Simulation summary

formula  space group  theory  computed band gap [eV]
Ga1 In1 Te2  Pnnm, orthorhombic  hybrid DFT (HSE06)  1.41